First-principles data

## ZrCl4 on bare C54-phase TiSi2(001), coverage 0.64 × 10¹⁴ cm⁻², molecular state
r2SCAN+rVV10 results
remark: not checked against measurements; partly dissociated, with a bond stretched by over 18%; the thin slab distorts; the surface is metastable, as it has a lower form
energy of adsorption, negative when adsorption is favorable: -4.02 eV

## Al2O3 on Al0.25Ga0.75N(0001), O atom (bonded to 3 Al at 1.74 to 1.93 Å; 3.1 Å from the defect's centre; 1.2 Å into the amorphous Al2O3 from the interface at the N face (000-1) of Al0.25Ga0.75N) at an O vacancy with added 2 F (charge 0; 1.2 Å into the amorphous Al2O3 from the interface at the N face (000-1) of Al0.25Ga0.75N) in a stack
HSE results
remark: one small model of the interface; the glass has partly ordered
ground-state O partial charge from intrinsic atomic orbitals: -0.89 e

## hydroxylated m-ZrO2(-111) slab with 4.5 bridge-bonded OH per nm² of surface, surface Zr atom (bonded to 6 O, and to F of the adsorbate; 1.7 Å below the adsorbate-free surface's top heavy atom; one of 3 alike) beside reacted NF3 (split into NO (with O from the slab, with no bond to the surface) and 3 × F (on Zr)), coverage = 0.75/nm2
PBEsol ΔSCF on r2SCAN+rVV10 geometries results
remark: its lab check passed, but had no case like this; other products may be lower; less sure for a transition metal in a compound
binding energy offset of the zirconium 3d5/2 photoemission peak from the substrate's own peak: 0.24 eV

## monoclinic (P21/c) Hf0.5Zr0.5O2 with La on 12.5% of the cation sites, Ce on 6.25% of the cation sites and compensating vacancies on 3.12% of the O sites, stress-free, one quasi-random Hf13Zr13La4Ce2O62 cell
HSE06 on r2SCAN+rVV10 geometries results
remark: not checked against measurements
calculated E_gap (counting any defect levels): 3.8 eV

## zinc-blende indium monophosphide, F on the P site (F_P), q = 0, F displaced into an interstitial–vacancy-like geometry, n_def = 1 × 10²⁰ cm⁻³, T = 300 K, BTE-RTA
HSE06 (partly with r2SCAN force constants) + T-matrix and Boltzmann transport results
remark: the same calculation in r2SCAN missed its lab check; rough, as an atom is too loosely held to be harmonic
phonon frequency at 50% thermal conductivity accumulation: 0.73 THz
cutoff phonon mean free path for 50% accumulation of κ_lat: 930 nm

## Si(110) with H termination away from the reaction site, reaction SiCl2(g) → SiCl2* (addition to dangling bonds; the Si atom bridges the two sites) at two bonded surface atoms (bare Si and bare Si), surface supercell of 1.25 nm²
r2SCAN+rVV10 results
d_Si–Si in the final state (FS), shorter of two bonds formed: 2.33 Å
d(Si–Si) in the product, longer of two new bonds: 2.33 Å

## HfO2(-111) (monoclinic, hydroxylated, 2.3 terminal OH nm⁻² + 2.3 bridging OH nm⁻²), O atom (in C6H18HfN3O3; bonded to H and O; donating an H bond to O) of the adsorbed product of the step O-Hf(NMe2)3* + O3 → O-Hf(NMe2)2(NMeCH2-OOOH)* (earlier: Hf(NMe2)4 binds at O-H and loses NMe2 as HNMe2), coverage = 0.76/nm2
r2SCAN ΔSCF on r2SCAN+rVV10 geometries results
remark: its lab check passed, but had no case like this; the product may have lower forms
initial-state contribution to the substrate-referenced oxygen 1s binding-energy shift: 2.38 eV

## a-Si3N4 surface bearing 4.3 NH2 groups and 4.3 NH groups per nm², inhibitor layer of HCOOH (bound by HCOOH + NH2* → CHO2* + NH3), supercell area of 1.16 nm²
HSE06-D3(BJ)//r2SCAN+rVV10 results
remark: r2SCAN+rVV10 missed its lab check on layers' densities and losses; one patch of a glass that a learned potential made; the slab has a lower form
maximum coverage before sites run out or added molecules gain over 0.6 eV less than the first: 4.3 molecules per nm²

## reaction Nb(CH3O)5(g) + 2 SiH4(g) → NbSi2(s) + 5 CO(g) + 23/2 H2(g)
optB88-vdW//rev-vdW-DF2 results
remark: this method missed its lab check, putting depositions too far uphill
reaction energy from total electronic energies: 9.52 eV
free energy change of the reaction at 200 °C, 1 bar of each gas: -0.52 eV
free energy change of the reaction at 300 °C, 1 bar of each gas: -2.21 eV
free energy change of the reaction at 400 °C, 1 bar of each gas: -3.91 eV

## one Ga interstitial in organosilicate glass (SiCOH) with one CH3 per Si, charge state q = +1, lowest-energy site per supercell, averaged over supercells
r²SCAN results
remark: this method missed its lab check; the glass is a bond-switching model
NN distance around Ga: 2.31 Å

## GeH(SiH3)(OH)-SiH3 + HO2⁻ reaction in aqueous solution (Ge–Si bond oxidation, SiGe cluster model), 3 additional explicit waters, etchant concentration 1 mol L⁻¹, via a stepwise oxidation mechanism, not the lowest route located
r2SCAN-D4/SMD//B3LYP-D4 results
remark: this method missed its lab check; the vibrations don't confirm a saddle; ωB97M-V's barriers for Ge and SiGe are far above those from measured etch rates
Gibbs energy of activation at 25 °C taken as the largest increase from the reactants or any preceding minimum: 31.0 kJ mol⁻¹

## gaseous VBr3, name: vanadium tribromide
B2GP-PLYP-D3(BJ)//ωB97X-D3(BJ) results
remark: not checked against measurements; an electronic state is unsure; spin-contaminated
IE_v: 8.45 eV